Computed values

rhombohedral copper chromium disulfide (CuCrS$_{2}$) in R3m, (11$\bar{2}$0)-oriented surface, 6.9 Å film by DFT (PBEsol) -> workfunction 4.89 eV
monteponite (cadmium oxide), (001)-oriented surface, 9.4 Å film by AM05 (remark: doubtful) -> workfunction 4.81 eV
orthorhombic TiZr$_{2}$HfN$_{2}$ in Amm2 by DFT (PBEsol) -> frequency of the lowest Γ-point optical mode (negative values denote imaginary frequencies) 47.49 1/cm
Ca3Ag3P2Bi in P3, Ge substituting for P (next to 3 Ag and 6 Ca), 1 in 6 by DFT (PBE) -> unit-cell parameter a 7.361 Å, unit-cell parameter c 4.339 Å, mean dopant-site bond length (CN = 9) 2.959 Å, relative change in mean atomic volume 1.007 %
rhombohedral AlInAsSb (11$\bar{2}$0) surface in R3m, 7.8 Å film by DFT (r2SCAN) -> electronic DOS in a window of about ±0.2 eV centered on the Fermi energy 0.248 states/eV per atom
cubic CoTi in Pm$\bar{3}$m by DFT-LDA (remark: doubtful) -> electronic DOS in a window of about ±0.2 eV centered on the Fermi energy 1.357 states/eV per atom, mean Fermi velocity ⟨v$_{F}$⟩ 3.274 10⁵ m/s, max. atomic spin moment m$_{s}$ 0.000 μB
GaInSSe, point defect As$_\text{S}$ in a sheet, 1 in 9 by HSE06@PBE -> theoretical largest gap near E$_{F}$ 1.330 eV, theoretical HOMO-LUMO gap 0.817 eV, max. atomic spin moment m$_{s}$ 0.191 μB
SnGeBi$_{2}$Sb$_{2}$Te$_{8}$, 2D form by DFT (PBEsol) (remark: doubtful) -> E$_{vac}$ − E$_{VBM}$ 4.54 eV
tetragonal NiCuBaAs$_{2}$ (100) surface in I$\bar{4}$m2, 4.2 Å film by DFT (PBE) -> electronic DOS in a window of about ±0.2 eV centered on the Fermi energy 0.600 states/eV per atom
cubic Ga$_{3}$BP$_{4}$ in P$\bar{4}$3m by DFT (PBEsol) (remark: doubtful) -> ⟨ε$_{∞}$⟩ 11.20, static refractive index n(0) averaged over directions 3.346
tetragonal IrK$_{4}$O$_{4}$ (100) surface in I4/m, 15.6 Å film by DFT (PBEsol) -> E$_{vac}$ − E$_{VBM}$ 1.51 eV
Ba2SrPbF4Cl2I2 in Pm by PBE+D3(BJ) -> atomic volume 25.3 Å³ per atom
rhombohedral Al$_{3}$In$_{2}$P$_{2}$As$_{3}$ (11$\bar{2}$0) surface in R3m, 6.1 Å film by DFT-LDA -> EA 5.12 eV
orthorhombic Ti$_{2}$CSi in Pmc2$_{1}$ by DFT (r2SCAN) -> theoretical VBM–CBM gap 0.00 eV
AuBr in P42/ncm, Pt substituting for Au, 6.25% Pt by rev-vdW-DF2 (remark: doubtful) -> net spin magnetisation per cell 0.312 μB, max. atomic spin moment m$_{s}$ 0.108 μB
cubic Al$_{2}$Ba in Fd$\bar{3}$m, point defect C$_\text{i}^{×}$, 24-atom cell, Al-rich by PET-OMAD-S (machine-learned potential) -> ΔE$_{f}$ 1.06 eV
monoclinic GeSi$_{2}$N$_{4}$ in Pm, point defect Sn$_\text{Si}$ (site 4 of 4), 1 in 8 by PET-OMat-S (machine-learned potential) -> substitution energy 3.82 eV
1T-titanium ditelluride, 2D form, 3 layers by r2SCAN+D3(BJ) -> cleavage energy E$_{cl}$ 0.45 J/m2
orthorhombic NbVO$_{4}$ in Imm2, point defect Va$_\text{O}^{×}$ (next to 1 Nb and 2 V), 24-atom cell by DFT (PBEsol) -> average outward displacement of the defect's nearest neighbors 0.003 Å, largest host-atom relaxation distance 0.120 Å
tetragonal CuCoV in I4mm by DFT (PBE) -> net magnetization 0.32 μ_B/atom
L10 MnPt (101) surface, 8.9 Å film by DFT (PBEsol) (remark: not the ground state) -> electronic DOS in a window of about ±0.2 eV centered on the Fermi energy 0.601 states/eV per atom, DOS spin polarization near E$_{F}$ 3.87 %, max. atomic spin moment m$_{s}$ 3.817 μB
trigonal Zn3SSeTe in P3m1, No. 156, neutral S antisite on the Se site (SSe), 24-atom cell by HSE06@PBE -> theoretical largest gap near E$_{F}$ 1.206 eV, theoretical HOMO-LUMO gap 1.206 eV
monoclinic NiCoFe$_{2}$ (010) surface in Cm, 7.5 Å film by DFT (PBE) -> average nearest-neighbor distance ⟨d$_{NN}$⟩ 2.403 Å, separation of the film's two opposite outermost atomic planes 6.152 Å, minimum interatomic distance 2.357 Å
WMoN2 in Pnnm, (100) surface, 7.3 Å film by DFT (PBEsol) (remark: doubtful: it includes the strain energy of another functional's geometry) -> E$_{surf}$ 2.47 J/m2